First-principles data

intermediate for Ga-N bond breaking in aqueous H3PO4 etching of GaN (cluster model GaCl2(H2O)-NH2), 3 further explicit waters, etchant at 1 mol/L, a path on which the metal first binds the new group; at this point: with the bond whole and a new group other than water on the metal
functional: ωB97M-V/SMD//B3LYP-D4
Ga-N Wiberg bond order (bond to the leaving group): 0.52
intrinsic atomic orbital charge on the central Ga: 1.06 e
intrinsic atomic orbital charge on the leaving N: -0.79 e

intermediate in the aqueous oxidation of the Ga-N bond of GaCl2(H2O)-NH2 (a cluster model of GaN) by H2O2, 3 further explicit waters, etchant at 1 mol/L, multistep oxidation; at this point: with the bond whole and a new group other than water on the metal
functional: ωB97M-V/SMD//B3LYP-D4
Ga-N Wiberg bond order (bond to the leaving group): 0.51
intrinsic atomic orbital charge on the central Ga: 1.05 e
intrinsic atomic orbital charge on the leaving N: -0.79 e

intermediate for Ga-N bond breaking in aqueous HBr etching of GaN (cluster model Ga(OH)2(H2O)-NH2), 3 further explicit waters, etchant at 1 mol/L, its parts already together, a path on which the metal first binds the new group; at this point: with the bond whole and a new group other than water on the metal
functional: ωB97M-V/SMD//B3LYP-D4
Ga-N Wiberg bond order (bond to the leaving group): 0.48
intrinsic atomic orbital charge on the central Ga: 1.17 e
intrinsic atomic orbital charge on the leaving N: -0.79 e
Ga-Br Wiberg bond order (new bond): 0.89

second transition state in the aqueous cleavage of the Ga-N bond of Ga(OH)2(H2O)-NHGa(OH)2(H2O) (a cluster model of GaN) by NH2OH (by its O), 3 further explicit waters, etchant at 1 mol/L, a path on which the metal first binds the new group; at this point: Ga-N breaks
functional: ωB97M-V/SMD//B3LYP-D4
Ga-N Wiberg bond order (bond to the leaving group): 0.18
intrinsic atomic orbital charge on the central Ga: 1.29 e
intrinsic atomic orbital charge on the leaving N: -0.98 e

the second transition state in the aqueous cleavage of the Ga-N bond of Ga(OH)2(H2O)-NHGa(OH)2(H2O) (a cluster model of GaN) by HO2⁻ (keeping its O-O bond), 3 further explicit waters, etchant at 1 mol/L, a path on which the metal first binds the new group; at this point: Ga-N breaks
functional: ωB97M-V/SMD//B3LYP-D4
Ga-N Wiberg bond order (bond to the leaving group): 0.11
intrinsic atomic orbital charge on the central Ga: 1.32 e
intrinsic atomic orbital charge on the leaving N: -1.00 e

the transition state in the aqueous cleavage of the Ga-N bond of GaCl2(H2O)-NH2 (a cluster model of GaN) by water, 3 further explicit waters, in pure water, hydrolysis; at this point: Ga-N breaks
functional: ωB97M-V/SMD//B3LYP-D4
Ga-N Wiberg bond order (bond to the leaving group): 0.11
intrinsic atomic orbital charge on the central Ga: 1.04 e
intrinsic atomic orbital charge on the leaving N: -0.83 e

intermediate in the aqueous cleavage of the Ga-N bond of Ga(OH)2(H2O)-NHGa(OH)2(H2O) (a cluster model of GaN) by H2O2 (keeping its O-O bond), 3 further explicit waters, etchant at 1 mol/L, a path on which the metal first binds the new group; at this point: with the bond whole and a new group other than water on the metal
functional: ωB97M-V/SMD//B3LYP-D4
Ga-N Wiberg bond order (bond to the leaving group): 0.52
intrinsic atomic orbital charge on the central Ga: 1.36 e
intrinsic atomic orbital charge on the leaving N: -0.95 e

TS1 structure on the aqueous-phase pathway for Ga–N scission of Ga(OH)2(H2O)-NHGa(OH)2(H2O) (a molecular model of GaN) by the HF2⁻ anion, 3 further explicit waters, etchant at 1 mol/L, a path on which the metal first binds the new group; at this point: Ga-F forms
functional: ωB97M-V/SMD//B3LYP-D4
Ga-N Wiberg bond order (bond to the leaving group): 0.51
intrinsic atomic orbital charge on the central Ga: 1.33 e
intrinsic atomic orbital charge on the leaving N: -0.95 e
Ga-F Wiberg bond order (forming bond): 0.16

intermediate for Ga-N bond breaking in aqueous NH3 etching of GaN (cluster model Ga(OH)2(H2O)-NHGa(OH)2(H2O)), 3 further explicit waters, etchant at 1 mol/L, a path on which the metal first binds the new group; at this point: with the bond whole and a new group other than water on the metal
functional: ωB97M-V/SMD//B3LYP-D4
Ga-N Wiberg bond order (bond to the leaving group): 0.57
intrinsic atomic orbital charge on the central Ga: 1.37 e
intrinsic atomic orbital charge on the leaving N: -0.95 e

the second transition state in the aqueous cleavage of the Ga-N bond of GaCl2(H2O)-NH2 (a cluster model of GaN) by HCl, 3 further explicit waters, etchant at 1 mol/L, its parts already together, a path on which the metal first binds the new group; at this point: Ga-N breaks and H transfer
functional: ωB97M-V/SMD//B3LYP-D4
Ga-N Wiberg bond order (bond to the leaving group): 0.13
intrinsic atomic orbital charge on the central Ga: 0.90 e
intrinsic atomic orbital charge on the leaving N: -0.83 e

first transition state in the aqueous cleavage of the Ga-N bond of [Ga(OH)3-NH2]⁻ (a cluster model of GaN in an alkali) by F⁻, 3 further explicit waters, etchant at 1 mol/L, a path on which the metal first binds the new group; at this point: Ga-F forms
functional: ωB97M-V/SMD//B3LYP-D4
remark: continuum solvation is poor at so high a charge
Ga-N Wiberg bond order (bond to the leaving group): 0.48
intrinsic atomic orbital charge on the central Ga: 1.31 e
intrinsic atomic orbital charge on the leaving N: -0.81 e
Ga-F Wiberg bond order (forming bond): 0.13

the second transition state in the aqueous cleavage of the Ga-N bond of Ga(OH)2(H2O)-NHGa(OH)2(H2O) (a cluster model of GaN) by F⁻, 3 further explicit waters, etchant at 1 mol/L, a path on which the metal first binds the new group; at this point: Ga-N breaks
functional: ωB97M-V/SMD//B3LYP-D4
Ga-N Wiberg bond order (bond to the leaving group): 0.10
intrinsic atomic orbital charge on the central Ga: 1.36 e
intrinsic atomic orbital charge on the leaving N: -0.99 e

transition state 2 of the aqueous-phase Ga(OH)2(H2O)-NHGa(OH)2(H2O) + HBr reaction (Ga–N scission, cluster model of GaN), 3 further explicit waters, etchant at 1 mol/L, its parts already together, a path on which the metal first binds the new group; at this point: Ga-N breaks
functional: ωB97M-V/SMD//B3LYP-D4
Ga-N Wiberg bond order (bond to the leaving group): 0.12
intrinsic atomic orbital charge on the central Ga: 1.14 e
intrinsic atomic orbital charge on the leaving N: -0.98 e